- TlMgTeI (P3m1): r2SCAN+rVV10 shifted to the HSE06 gap zero-frequency electronic refractive index 2.43, electronic contribution to the dielectric constant 5.89, RI at 589 nm 2.64, zero-frequency electronic birefringence Δn(0) 0.091, optical anisotropy Δn (589 nm) 0.113, absorption threshold for vertical transitions at α = 1 μm⁻¹ 3.06 eV
- TlAuBr2Cl2 (C2/c): r2SCAN+rVV10 shifted to the HSE06 gap zero-frequency electronic refractive index 2.34, electronic contribution to the dielectric constant 5.48, RI at 589 nm 2.75, zero-frequency electronic birefringence Δn(0) 0.170, optical anisotropy Δn (589 nm) 0.415, absorption threshold for vertical transitions at α = 1 μm⁻¹ 2.38 eV
- Li3BP2O8 (P-1): r2SCAN shifted to the HSE06 gap zero-frequency electronic refractive index 1.57, electronic contribution to the dielectric constant 2.47, RI at 589 nm 1.58, zero-frequency electronic birefringence Δn(0) 0.008, optical anisotropy Δn (589 nm) 0.008, Abbe value 93
- K2CeScSe4 (P2/m): r2SCAN+rVV10 shifted to the HSE06 gap zero-frequency electronic refractive index 2.15, electronic contribution to the dielectric constant 4.63, RI at 589 nm 2.24, zero-frequency electronic birefringence Δn(0) 0.132, optical anisotropy Δn (589 nm) 0.166, absorption threshold for vertical transitions at α = 1 μm⁻¹ 2.68 eV
- Ba2AmS6 (P4_2/nmc): r2SCAN+rVV10 shifted to the HSE06 gap zero-frequency electronic refractive index 2.98, electronic contribution to the dielectric constant 8.85, RI at 589 nm 1.66, zero-frequency electronic birefringence Δn(0) 0.326, optical anisotropy Δn (589 nm) 0.685, absorption threshold for vertical transitions at α = 1 μm⁻¹ 0.98 eV
- Ca2ZnGe2O7 (P-421m): r2SCAN shifted to the HSE06 gap zero-frequency electronic refractive index 1.74, electronic contribution to the dielectric constant 3.01, RI at 589 nm 1.76, zero-frequency electronic birefringence Δn(0) 0.050, optical anisotropy Δn (589 nm) 0.052, Abbe value 46
- MgInRhO4 (P4122): r2SCAN shifted to the HSE06 gap zero-frequency electronic refractive index 2.07, electronic contribution to the dielectric constant 4.29, RI at 589 nm 2.13, zero-frequency electronic birefringence Δn(0) 0.015, optical anisotropy Δn (589 nm) 0.019, Abbe value 25
- Cu2Ga2TeS3 (C2): r2SCAN shifted to the HSE06 gap zero-frequency electronic refractive index 2.75, electronic contribution to the dielectric constant 7.59, RI at 589 nm 3.10, zero-frequency electronic birefringence Δn(0) 0.012, optical anisotropy Δn (589 nm) 0.060, absorption threshold for vertical transitions at α = 1 μm⁻¹ 1.87 eV
- ZrGeTeSe3 (Cmc2_1): r2SCAN+rVV10 shifted to the HSE06 gap zero-frequency electronic refractive index 3.33, electronic contribution to the dielectric constant 11.1, RI at 589 nm 3.30, zero-frequency electronic birefringence Δn(0) 0.499, optical anisotropy Δn (589 nm) 1.078, absorption threshold for vertical transitions at α = 1 μm⁻¹ 1.21 eV
- Se2Br (C2/m): r2SCAN+rVV10 shifted to the HSE06 gap zero-frequency electronic refractive index 3.25, electronic contribution to the dielectric constant 10.6, RI at 589 nm 4.08, zero-frequency electronic birefringence Δn(0) 1.226, optical anisotropy Δn (589 nm) 1.781, absorption threshold for vertical transitions at α = 1 μm⁻¹ 1.85 eV
- C6H16N4O6 (P2_1/c): r2SCAN+rVV10 shifted to the HSE06 gap zero-frequency electronic refractive index 1.61, electronic contribution to the dielectric constant 2.59, RI at 589 nm 1.63, zero-frequency electronic birefringence Δn(0) 0.160, optical anisotropy Δn (589 nm) 0.172, Abbe value 56
- Sc2CF2 (P-3m1): r2SCAN+rVV10 shifted to the HSE06 gap zero-frequency electronic refractive index 2.55, electronic contribution to the dielectric constant 6.50, RI at 589 nm 2.99, zero-frequency electronic birefringence Δn(0) 0.340, optical anisotropy Δn (589 nm) 0.734, absorption threshold for vertical transitions at α = 1 μm⁻¹ 2.38 eV